We ran LC-ωPBE-D3(BJ)/SMD//B3LYP-D4 on water attack on cluster-modeled SiO₂ (Si(OH)₂F-OSi(OH)₃) with Si-O bond rupture in aqueous solution (pure water, 4 explicit water molecules added, associative alternative to the lowest pathway identified) (remark: this method missed its lab check) and found that its activation free energy at 25 °C (largest rise from the reactants or any earlier minimum) is 55.3 kJ mol⁻¹.
When one impact of a neutral 25 eV Ar atom on molybdenum (110) with 0.5 monolayer of adsorbed oxygen in threefold hollow sites, forming a (2×1) superstructure (incident along the normal, on a line that passes 0.97 Å from Mo 0.1 Å below the top and 1.70 Å from Mo at the top, slab at 0 K, depths below the host's highest atom, negative above it) is calculated with r²SCAN molecular dynamics (remark: one trajectory, not a mean), the change in potential energy ΔU at t = 148.8 fs is 11.48 eV and the change in potential energy ΔU at t = 316.8 fs is 7.56 eV.
When the reaction O-H* + SiCl4 + NMe3 → O-SiCl3* + NMe3·HCl (first ligand exchange) on OH-terminated α-cristobalite SiO₂(101) with 4.9 OH nm⁻² as single silanols (calculated in a cell of 1.63 square nanometers) is calculated with r²SCAN+rVV10, the position of the slab's highest filled level on the vacuum scale prior to the reaction step is -8.31 eV, the pre-reaction slab LUMO (vs. vacuum) is -1.59 eV, the highest occupied orbital energy E_HOMO of the reacted slab (vacuum level at zero, any gaseous product desorbed) is -8.08 eV and the slab LUMO energy relative to vacuum after the reaction step (any gaseous product removed) is -1.61 eV.
We ran LAK ΔSCF on r²SCAN geometries on an O atom (bonded to 3 Hf at 2.05 to 2.11 Å; 2.5 Å from the defect's centre; 3.3 Å into the monoclinic HfO2(001) from the electrode's outer plane) at interstitial O (0.9 Å outside the electrode's outer plane) in a stack of monoclinic HfO2(001) between TiN(111) electrodes (remark: atoms' shifts narrowly missed their lab check; one small model of the interface) and found that its change in the same atom's O 1s binding energy on introducing the defect is -0.03 eV.
We ran HSE06 hybrid DFT on a Fᵢ-N_O pair in monoclinic ZrO₂ (charge -1, spin 1/2, on the O site with 3 Zr at a mean 2.09 Å, about C1 symmetry, nucleus: Zr with 6 O at 2.07 to 2.35 Å, 1 N at 2.13 Å and 1 F at 2.54 Å, 2.13 Å from the atom with the most spin) (remark: this charge is never the stable one) and found that its CQ(⁹¹Zr) is -49.2 MHz, its η is 0.73, its Voronoi atomic spin population ρ is -0.003 electrons, its atomic p spin population ρp (PAW sphere) is 0.001 electrons, its atomic d spin population ρd (PAW sphere) is -0.005 electrons and its f-orbital spin population in the atom's PAW sphere is 0.001 electrons.
We ran rev-vdW-DF2 on the reaction CH3C(O)2CHC(CH3)O* → CH3C(CH)O* + CH3C(O)O* on Pt(111) (remark: not checked against measurements) and found that its reaction energy with each species adsorbed separately is -1.48 eV.
When Hhfac adsorbed on Ir(100) (Hhfac: hexafluoroacetylacetone (enol)) is calculated with rev-vdW-DF2, the adsorption zero-point energy difference, adsorbed minus free state is -0.03 eV, the q_Bader(ads) is -0.76 e, the adsorbate-induced work function change, one adsorbate per 1.86 nm² is 0.04 eV and the largest harmonic frequency of the adsorbed species is 3088 1/cm.
When diffusion of the pair of substitutional Ti and a vacancy on Ni sites along the Σ5 (310)[001] symmetric tilt grain boundary in CsCl-type NiAl is calculated with RPBE (remark: not checked against measurements; a lower path may exist), the [001] migration barrier is 1.71 eV.
When a Zn atom (bonded to 5 O; 3.80 Å from the defect) at an O vacancy holding two H (charge 0; as two H on metals; the missing O was bonded to 1 In and 2 Ga; nearest metals Ga at 2.0 Å, In at 2.1 Å, Ga at 2.5 Å, In at 3.0 Å and Ga at 3.4 Å) in amorphous In-Ga-Zn oxide (In:Ga:Zn = 2:3:1) is calculated with HSE06 on r²SCAN geometries (remark: such values missed their lab check; a learned potential made the glass), the ⁶⁷Zn C_Q is 19.1 MHz.
When an O vacancy with added H near the interface of amorphous La2O3 on amorphous SiO2 (1.6 Å into the amorphous SiO2 from interface 1) is calculated with TASK (remark: one site in one model; shallow levels aren't counted; the passivant doesn't stay bonded at the defect; the defect moves or rebonds away from this site; its depth differs with its charge), the preferred charge state for a Fermi level at the valence band top of amorphous La₂O₃ is 3 e and the stable charge state at the CBM of amorphous La₂O₃ is -1 e.
We ran ωB97M-V/SMD//B3LYP-D4 on the intermediate in the aqueous oxidation of the Si-Ge bond of Si(GeH₃)(OH)₂-GeH₃ (a cluster model of SiGe) by HO₂⁻ (6 further explicit waters, etchant at 1 mol/L, multistep oxidation; at this point: adduct) and found that its WBI of the Si–Ge bond to the leaving group is 0.81, its q_IAO(central Si) is 1.27 e and its partial charge on the leaving germanium from intrinsic atomic orbital analysis is 0.10 e.
When the gas-phase dissociative electron attachment e⁻ + Te(tBu)Cl → TeCl + tBu⁻ is calculated with CCSD(T)//ωB97X-D3(BJ) (remark: not checked against measurements), the 0 K thermochemical threshold energy is 2.15 eV.
We ran DFT (PBEsol) on random substitution of tantalum by gallium in Ta (Im3̄m) (3.0 defects per 100 lattice sites) and found that its root mean square deviation (RMSD) of atomic positions from the lattice sites is 0.02 Å and its maximum principal strain relative to the perfect crystal at equal volume, in any cell, ±2 percentage points is 0.2 %.
When an ordered monolayer of the alcohol C18H38O (R-OH → RO* + ½ H2, R = octadecyl) on bare Al(111) surface (grafting density 3.63 molecules/nm², 1 per simulation cell) is calculated with rev-vdW-DF2 (remark: this kind of calculation missed its lab check; such changes were mostly too negative; a thicker slab binds a little more weakly), the work function shift ΔΦ on coating is -1.45 eV.
When gaseous HfCl4(SMe2) (name: tetrachloro(dimethyl sulfide)hafnium) is calculated with G0W0@ωB97X-D3(BJ)//ωB97X-D3(BJ) (remark: not checked against measurements), the electron binding energy of occupied level 1, numbered downward from the highest with degenerate levels taken together is 10.4 eV, the electron binding energy of occupied level 2, numbered downward from the highest with degenerate levels taken together is 11.2 eV, the electron binding energy of occupied level 3, numbered downward from the highest with degenerate levels taken together is 11.6 eV, the electron binding energy of occupied level 4, numbered downward from the highest with degenerate levels taken together is 12.2 eV, the electron binding energy of occupied level 5, numbered downward from the highest with degenerate levels taken together is 12.5 eV and the electron binding energy of occupied level 6, numbered downward from the highest with degenerate levels taken together is 12.8 eV.
When a near-interface Si dangling-bond defect backed by one N and two C at nitrided SiO₂ on 4H-SiC(112̄0) (0.6 Å into the 4H-SiC from interface 1, total charge 0, reaction: Si-H + NH3 → Si-NH2 + H2) is calculated with HISS (remark: one path at one site in one model; the bonds that change differ from those named; not checked against measurements), the forward barrier height is 0.92 eV and the reverse reaction barrier is 1.58 eV.
We ran a mean-field microkinetic model on optB88-vdW//rev-vdW-DF2 (worse than guessing on published processes) on Ru growth on Ru(101̄1) by thermal ALD with alternating pulses of Ru(acac)2(CO)₂ and H₂O (doses: 10 Pa for 2 s then 100 Pa for 10 s, with 5 s purges, acac: acetylacetonate) (remark: this model missed its lab check; the precursor already loosens a ligand as it lands; the model has no sink for the precursor's carbon, so any that stays limits growth; self-limited growth, with solid C favoured) and found that its net Ru deposition per ALD cycle at 200 °C is 0.60 atoms/nm².
When the removal of one surface atom as GaF3(g) on F/GaAs(110) with 22.2 F atoms nm⁻² adsorbed on the originally clean surface (simulation cell with a 1.35 nm² cross-section parallel to the surface) is calculated with r²SCAN+rVV10 (remark: not checked against measurements; a rebuilt layer, which a real surface needn't reach; an upper bound), the energy required for removal at the least strongly held site found, any ligands being taken from the surface is 3.17 eV.
We ran r²SCAN+rVV10 on one O atom on free-standing graphene with a divacancy whose 4 rim atoms are replaced by O (remark: r2SCAN+rVV10 missed the one such barrier measured; bonds of the sheet break open; changing places with one of the sheet's atoms may be far easier; changing places with one of the sheet's atoms is probably far easier) and found that its energy at the permeation saddle point (free-atom limit taken as zero) is -1.79 eV, its energy of the penetration transition state referenced to ½ O₂ is 1.01 eV and its energy at the transition state for passing through, with respect to adsorption on the pristine sheet is 0.00 eV.
We ran rev-vdW-DF2 on a SiH₃SiHSiH₃ adsorbate on Si-terminated CoSi₂(111) bearing 5.4 Co atoms nm⁻² (1.12 nm² of surface per periodic cell) (remark: an adsorbed state may be short-lived) and found that its q_Bader(ads) is 0.27 e, its ΔΦ_ads is -0.33 eV and its largest harmonic frequency of the adsorbed species is 2171 1/cm.
When a Zn atom (with a share of the trapped electrons; neighbours O at 1.98, 2.17 and 2.20 Å; nearest metal In at 2.58 Å; 1.57 Å from the defect) at an O vacancy with one H 3.0 Å away (charge -1; as H on metal; the missing O was bonded to 1 In, 1 Ga and 1 Zn; the metals nearest to the vacant site are Zn at 1.6 Å, In at 2.0 Å, Ga at 2.5 Å, Zn at 3.1 Å and Zn at 3.5 Å) in amorphous InGaZnO4 (cooled at 270 K/ps) is calculated with HSE06 on r²SCAN geometries (remark: such values missed their lab check; a learned potential made the glass; it may ionize in a larger cell; metals trap two of the electrons, and in HSE06 such forms are almost never as stable as charge +1; includes a lasting rearrangement of the glass), the ⁶⁷Zn C_Q is -26.9 MHz and the quadrupole asymmetry parameter η is 0.50.
We ran harmonic transition-state theory on RPBE//rev-vdW-DF2 on CH₃CH₂I(ads) → CH₂CH₂I(ads) + H(ads) on Rh(111) at a CH₂CHCH₂ precoverage of 3.0 nm⁻² (1.01 nm² of surface per periodic cell) (remark: the layer rearranges into a higher form than its reference, and a lower one may exist; an adsorbed state may be short-lived) and found that its common logarithm of the rate constant of the back reaction in s⁻¹ per site, at 300 °C and unit coverages is 8.0.
We ran ωB97M-V//r²SCAN+rVV10 on the reaction Al* + 3 F* + CH3COOH(g) → Al vacancy + AlF2(CH3COO)(g) + HF(g) at a top Al atom (originally bonded to 3 F and 3 O) on fluorinated α-Al2O3(0001), with 10.2 F per nm² (in a rebuilt form of the surface, 1.37 nm² cell) (remark: r2SCAN+rVV10 missed its lab check on which materials etch; the surface has many rebuilt forms, and lower ones may exist) and found that its overall energy of reaction per atom etched is 4.17 eV.
We ran DD-RSH-CAM on the Sr_Ga defect in GaP and found that its distance between Sr and its nearest neighbor P in the +1 charge state is 2.78 Å, its off-center distance of the Sr dopant, charge state +1 is 1.11 Å, its distance between Sr and its nearest neighbor P in the 0 charge state is 2.71 Å, its off-center distance of the Sr dopant, charge state 0 is 0.93 Å, its distance between Sr and its nearest neighbor P in the -1 charge state is 2.70 Å and its off-center distance of the Sr dopant, charge state -1 is 0.82 Å.